Simulation summary

- copper (Fm-3m), interstitial O paired with Ta substituting for Cu, separated by 1.91 Å, 4 host atoms adjacent to both, 5 Cu around O, 108-site supercell: r²SCAN minimum O-Cu distance 1.98 angstrom